First-principles data

Task: estimate the r2SCAN result for LuV31C31H in I4mm.
Answer: net magnetic moment μ 0.00 Bohr magnetons per atom

Task: estimate the HSE06 result for LiCuZnSiS$_{4}$ in I$\bar{4}$.
Answer: net magnetic moment μ 0.00 Bohr magnetons per atom

Task: estimate the HSE06 result for Sc$_{2}$Ga$_{4}$O$_{9}$ in C2/m.
Answer: net magnetic moment μ 0.00 Bohr magnetons per atom

Task: estimate the r2SCAN result for NaPt$_{3}$AgB in P6/mmm.
Answer: net magnetic moment μ 0.00 Bohr magnetons per atom